Computed values

diamond (C), S_C, in the q = +2 charge state
functional: hybrid DFT (HSE06)
remark: from a small supercell, whose images affect the defect strongly
on-site force constant of S (in any direction): 51.3 eV/Å²